crystal & space group & system & functional & result \\
\hline
sinoite (disilicon dinitride oxide) & - & - & PBE+D4 & theoretical widest band gap in the vicinity of the Fermi level 5.036 eV; theoretical gap between the highest occupied and lowest unoccupied levels 5.036 eV \\
SrHfCu10 & P6/mmm, no. 191 & V_{Cu}^0 center (site 1 of 3), vs. pure elements, 36 atoms/cell & r2SCAN meta-GGA & formation energy 1.41 eV \\